formula	space group	system	method	remark	result
SnSe1−xTex (x = 0.625)	Pnma	random-alloy phase	HSE06 hybrid DFT	-	calculated E_gap with SO coupling 0.75 eV; calculated minimum vertical gap between the valence and conduction bands 1.18 eV
WMoS4	Amm2	interstitial Mo, in the growth that favours it most	r²SCAN+rVV10 with HSE06 band edges	-	defect formation energy at the valence band maximum (q = +3) 3.15 eV; defect formation energy at the valence band maximum (q = +2) 2.87 eV; defect formation energy at the valence band maximum (q = +1) 3.14 eV; defect formation energy at the valence band maximum (q = 0) 4.09 eV; defect formation energy at the valence band maximum (q = -1) 5.36 eV; defect formation energy at the valence band maximum (q = -2) 7.03 eV
Fe3(PO4)2·8H2O	C2/m	(22-1) surface, ending in 2 H (out of FePOH2) over H, O2H (out of O3H2), O (out of OH), H (out of OH), OH (out of O3H2), FePO (out of FePOH2) and OH2, from the bulk band edges	r²SCAN+U+rVV10	-	ionization potential 4.63 eV
ZnBe3Te4	P-43m	Zn(Te) defect	r²SCAN with HSE06 band edges	-	zero-phonon line for hole capture in charge state -1 1.47 eV; relaxation energy for hole capture in charge state -1 0.30 eV; average phonon energy for hole capture in charge state -1 43 meV; S (Huang–Rhys, lower bound) for h⁺ capture at q = -1 7.0; classical barrier height Eb for nonradiative h⁺ capture at q = -1 1.14 eV; luminescence band maximum for radiative capture of a hole by the defect with charge -1 1.17 eV
diamond cubic Si	Fd-3m	As on Si's site next to interstitial Si	HSE06 hybrid DFT	As_Si–Si_i(0) has rearranged away from the named sites	charge-state transition level (0/+1) referenced to the VBM 0.39 eV; charge-state transition level (0/+1) under the CBM 0.75 eV
Al2CS	I-42d	(001) surface, top layer a half-occupied layer of Al, then CS, from the bulk band edges	HSE06 hybrid DFT	-	ionization potential 5.81 eV
wurtzite ZnO	-	gallium interstitial migration, 3+ charge state	HSE06 hybrid DFT	In r2SCAN a form with the displaced host atom further from the guest, or the host further rearranged, lies up to 0.3 eV below the lowest compact form	ΔEm for migration in the (0 0 1) plane 1.40 eV
KPt2S3	R-3m	Cl(S) defect, Δμ at the growth limit of lowest defect ΔHf	r²SCAN with HSE06 band edges	-	formation energy with the Fermi level at midgap 2.28 eV